Calculated properties

[r²SCAN+rVV10//rev-vdW-DF2] CF₃CHO* dissociation to CF₃CO* + H* on N/Ir(111) with 3.9 N atoms/nm², cell cross-section 1.03 nm^2 (remark: the same calculation in rev-vdW-DF2 missed its lab check on clean surfaces' barriers): activation barrier relative to the adsorbed reactant = 0.12 eV, E_a,rev (from separately adsorbed products) = 0.67 eV